Calculated properties

We ran r2SCAN on tetragonal Ni₈Nb (I4/mmm) (remark: doubtful: it includes the strain energy of another functional's geometry) and found that its enthalpy of formation is -0.10 eV/atom.